Si-O bond breaking by OH⁻(aq) in a cluster model of hydrogen silsesquioxane (SiH<sub>3</sub>-OSiH<sub>3</sub>), 3 further explicit waters, etchant at 1 mol/L, associative path by PBE0-D3(BJ)/SMD//B3LYP-D4 (remark: this method missed its lab check) => largest free energy barrier at 25 °C measured from the reactants or any preceding minimum 30.7 kJ mol⁻¹, log10 k (Eyring, per bond, k in s⁻¹, 25 °C, 1 M etchant) 7.4
the aqueous cleavage of the Ge-Si bond of GeH2-Si on an edge of a ten-atom cage cut from silicon and capped with H, as on a (100) face, with Si elsewhere (a cluster model of SiGe) by OH⁻, 3 further explicit waters, etchant at 1 mol/L, direct path with no adduct by LC-ωPBE-D3(BJ)/SMD//B3LYP-D4 (remark: this method missed its lab check; ωB97M-V's barriers for Ge and SiGe are far above those from measured etch rates) => largest free energy barrier at 25 °C measured from the reactants or any preceding minimum 131.5 kJ mol⁻¹, log10 k (Eyring, per bond, k in s⁻¹, 25 °C, 1 M etchant) -10.2